Calculated properties

[LDA] CeTeCl, (001) film, about 8 Å thick, with Se for the outermost Te: highest spin magnetic moment among all atomic sites = 0.971 μB
[GGA-PBEsol] Ba3IrO6 (C2/m, no. 12), (010) slab, 6.0 Å thick (remark: not the ground state): electron affinity = 3.07 eV
[HSE] Ga14PbAl10N25 (P1, no. 1): calculated largest gap near EF = 2.157 eV, calculated HOMO-LUMO gap = 0.682 eV, highest spin magnetic moment among all atomic sites = 0.193 μB
[r2SCAN+rVV10] Li2NiCu9 (P-3m1, no. 164): calculated band gap Eg = 0.00 eV
[HISS] ilmenite NiTiO3 (R-3), Mn substituting for Ti, 7.14% Mn (remark: not the ground state): calculated largest gap near EF = 4.356 eV, calculated HOMO-LUMO gap = 4.356 eV, total magnetic moment per cell = 31 μB, highest spin magnetic moment among all atomic sites = 2.828 μB
[GGA-PBEsol] HgZnS2 (R3m, no. 160), (11-20) slab, 7.9 Å thick: surface energy γ = 0.28 J m-2
[HSE12s] Li2MgI4 (Cmmm, no. 65), neutral antisite I on the Mg sublattice (I_{Mg}), 42 atoms per supercell: calculated largest gap near EF = 2.576 eV, calculated HOMO-LUMO gap = 1.247 eV, total magnetic moment per cell = 3 μB, highest spin magnetic moment among all atomic sites = 1.109 μB
[r2SCAN+SOC] SrSc2In3 (P4/mmm, no. 123): average DOS within approximately ±0.4 eV of the Fermi level = 0.652 states/eV per atom
[r2SCAN+SOC] HfPd2Cu (I4/mmm, no. 139), (100) slab, 5.9 Å thick: average DOS within approximately ±0.2 eV of the Fermi level = 0.961 states/eV per atom
[GGA-PBEsol] Ca4RhPd3 (P4/mmm), neutral Pd-on-Rh antisite, 32-atom cell: average DOS within approximately ±0.4 eV of the Fermi level = 0.396 states/eV per atom
[r²SCAN] Sc3Cu (Pnma, no. 62), (100) slab, 9.2 Å thick: surface energy γ = 1.39 J m-2
[HSE] Y2FeIrGa4 (Amm2, no. 38) (remark: not the ground state): average DOS within approximately ±0.4 eV of the Fermi level = 0.367 states/eV per atom, spin polarization near EF = -10.69 %, highest spin magnetic moment among all atomic sites = 3.090 μB
[HSE] PtAuAg2 (C2/m, no. 12), (010) slab, 8.5 Å thick (remark: doubtful): average DOS within approximately ±0.2 eV of the Fermi level = 0.268 states/eV per atom
[HSE] Pt4Ag, (101) slab, t_film ≈ 10 Å, surface ∥ parent {531}_cubic, outermost Pt → Pd: calculated band gap Eg = 0.00 eV
[r2SCAN+SOC] SrSnS2F (P4/nmm, no. 129), (100) slab, 5.8 Å thick: average DOS within approximately ±0.2 eV of the Fermi level = 0.328 states/eV per atom
[GGA-PBEsol] CsScCdCl6 (P312, no. 149) (remark: without LO-TO splitting): highest-frequency Γ mode without LO–TO splitting = 308 cm⁻¹
[r2SCAN+rVV10] AgCoF4 (Cmmm), (010) surface, 10.9 Å film (remark: not the ground state; doubtful: it includes the strain energy of another functional's geometry): surface energy γ = 0.33 J m-2
[r²SCAN] Sr3Ti2RhO9 (P-3m1, no. 164), Bi on the Ti site (Bi_{Ti}), 1 in every 6 substituted: substitution energy = 8.57 eV
[rVV10] Mo4S5Te3 (Pm, no. 6), Sb on the Te site (Sb_{Te}) (site 1 of 3), 1 in every 6 substituted (remark: doubtful: the moment doesn't fit the electron count, so bands are partly filled on this k-mesh): total magnetic moment per cell = 0.800 μB, highest spin magnetic moment among all atomic sites = 0.167 μB
[r²SCAN] B2 IrAl (Pm-3m), Pb substituting for Al, 3.12% Pb: average DOS within approximately ±0.4 eV of the Fermi level = 0.390 states/eV per atom
[HSE] Hf2CSb (P63/mmc, no. 194), neutral antisite Hf on the Sb sublattice (Hf_{Sb}), 32 atoms per supercell: average DOS within approximately ±0.4 eV of the Fermi level = 0.436 states/eV per atom
[HSE] In4GaAs4Sb (Cm, no. 8), neutral As vacancy (V_{As}) (site 1 of 4), 30-atom cell, μi = μi(pure element) (remark: doubtful: it includes the strain energy of another functional's geometry): E_form = 3.05 eV
[GGA-PBEsol] In2GeTe (I-42d, no. 122), (110) slab, 9.0 Å thick: ionization potential = 4.62 eV
[SevenNet-l3i5+D3(BJ) (machine-learned potential)] TiHf2NbO8 (Cmmm), neutral Li interstitial, 24-atom cell, from the pure elements (remark: doubtful): E_form = -0.66 eV
[GGA-PBEsol] W2RuAl5 (P4/mmm, no. 123), Hg on the Al site (Hg_{Al}) (next to 8 Al and 4 W), 1 in every 20 substituted: average DOS within approximately ±0.4 eV of the Fermi level = 0.619 states/eV per atom
[HSE] Mg2Rh (I4/mmm, no. 139): calculated band gap Eg = 0.00 eV
[OFR2] TaNbMo2 (Cmm2, no. 35) (remark: doubtful: it includes the strain energy of another functional's geometry): ΔHf = -0.06 eV/atom
[HSE] Hf2MnIr (P4/mmm), (110) surface, 11.2 Å film: magnetic moment per atom = 0.38 μB per atom
[r²SCAN] ZrVGe (I4/mmm, no. 139), (001) slab, 7.2 Å thick: average DOS within approximately ±0.2 eV of the Fermi level = 0.784 states/eV per atom
[HSE] CsSnBi (P63mc, no. 186), (11-20) slab, 9.2 Å thick (remark: doubtful: it includes the strain energy of another functional's geometry): surface energy γ = 0.30 J m-2
[DD-r2SCANH] ScInGaN3 (C2/m, no. 12), neutral Sc vacancy (V_{Sc}), 24 atoms per supercell: calculated largest gap near EF = 1.170 eV, calculated HOMO-LUMO gap = 0.000 eV, total magnetic moment per cell = 3 μB, highest spin magnetic moment among all atomic sites = 0.645 μB
[GAM] BeCd4S5 (I-4, no. 82), Te on the S site (Te_{S}) (next to 4 Cd), 1 in every 15 substituted: calculated largest gap near EF = 1.595 eV, calculated HOMO-LUMO gap = 1.595 eV